Calculated properties

## ordered GaSe0.75S0.25 (space group P3m1, no. 156), P3m1 order with 0% unlike pairs
PBE+D3(BJ) results
ΔHf: -0.59 eV/atom

## ordered Hf0.5Zr0.5GeO4 (space group P-4m2, no. 115)
MACE-MPA-0 (machine-learned potential) results
ΔHf: -2.60 eV/atom

## Pb2SbVO6 (space group P4/mmm, no. 123)
PBE results
remark: doubtful: it includes the strain energy of another functional's geometry
ΔHf: -1.36 eV/atom

## ordered In0.5Ga0.5Sb0.5As0.5 (space group R3m, no. 160)
PBE+D3(BJ) results
ΔHf: -0.06 eV/atom

## ordered Cd0.4Zn0.6S0.6Se0.4 (space group R3m, no. 160)
PET-MAD-S 1.6 (machine-learned potential) results
ΔHf: -0.86 eV/atom

## Zr2HfSiO8 (space group Pmm2, no. 25)
PBE results
remark: doubtful: it includes the strain energy of another functional's geometry
ΔHf: -2.94 eV/atom

## AlGa5N3Sb3 (space group Pm, no. 6)
revPBE results
remark: doubtful: it includes the strain energy of another functional's geometry
ΔHf: -0.05 eV/atom

## VNb4AlN6 (space group P3m1, no. 156)
PBE results
remark: doubtful: it includes the strain energy of another functional's geometry
ΔHf: -1.02 eV/atom

## MnKH3 (space group Pm-3m, no. 221), spins ferromagnetic
PBEsol results
ΔHf: 0.01 eV/atom

## Pb2ZrTiO6 (space group R3m)
PBE results
remark: doubtful: it includes the strain energy of another functional's geometry
ΔHf: -2.39 eV/atom

## ordered MnPS1.5Se1.5 (space group R3, no. 146)
SCAN results
remark: doubtful: it includes the strain energy of another functional's geometry
ΔHf: -0.57 eV/atom

## ordered SrZr0.5Ti0.5O3 (space group Amm2, no. 38), started as Cm
PBE results
ΔHf: -3.18 eV/atom

## NbSF2 (space group P4/mmm, no. 123)
PBE results
remark: doubtful: it includes the strain energy of another functional's geometry
ΔHf: -2.07 eV/atom

## ZrSeTe (space group R3m, no. 160)
LDA results
remark: doubtful: it includes the strain energy of another functional's geometry
ΔHf: -0.98 eV/atom

## ordered CaGa0.5In0.5 (space group Amm2, no. 38)
PET-OMAD-S (machine-learned potential) results
ΔHf: -0.47 eV/atom

## ScBN2 (space group P3m1, no. 156)
PET-OMAD-S (machine-learned potential) results
remark: doubtful: it includes the strain energy of another functional's geometry
ΔHf: -0.68 eV/atom

## HfSiC2 (space group P63mc)
PBEsol results
ΔHf: -0.05 eV/atom

## AgHf2 (space group Cmcm, no. 63)
PET-OMat-S (machine-learned potential) results
ΔHf: 0.08 eV/atom

## ordered GaTe0.25Se0.5S0.25 (space group P3m1, no. 156)
SevenNet-0+D3(BJ) (machine-learned potential) results
ΔHf: -0.52 eV/atom

## ordered Cd0.25Hg0.75S0.875Se0.125 (space group Cm, no. 8)
PET-OMAD-S (machine-learned potential) results
ΔHf: -0.30 eV/atom

## SbFeNAs (space group R3m, no. 160)
LAK results
remark: doubtful: it includes the strain energy of another functional's geometry
ΔHf: 0.73 eV/atom

## ordered Zr0.75Hf0.25O2 (space group C2/c, no. 15)
SevenNet-l3i5 (machine-learned potential) results
ΔHf: -3.35 eV/atom

## NbMoCN (space group R3m)
PET-MAD-S 1.6 (machine-learned potential) results
ΔHf: -0.57 eV/atom

## NbAgP2 (space group R-3m, no. 166)
PBEsol results
ΔHf: -0.20 eV/atom